Calculated properties

PBE run on MnNaAs [P4/nmm], neutral sodium antisite on the arsenic site, 24-atom supercell finished: net spin magnetisation per cell = 0.000 μB, maximum local spin moment = 3.362 μB
HSE06 run on LuSi2NbO8 [I-4m2] finished: calculated maximum gap around the Fermi energy = 4.432 eV, calculated ε(lowest unoccupied) − ε(highest occupied) = 4.432 eV